Calculated properties

In3AlAs4 in I-42m was studied in HSE06 hybrid DFT, where its calculated min. direct gap equals 0.951 eV. Na2TaBiO6 in Fm-3m was studied in MS1, where its effective mass of electrons equals 0.26 m₀.